DFT results

Crystal & Symmetry & Functional & Remark & Computed min. direct gap [eV] \\
\hline
hexagonal dysprosium hydroxide & P6₃/m & HSE06 & 4f levels left out & 5.59 \\
B₂O₃ (boron oxide) & C2 & r2SCAN & - & 7.85 \\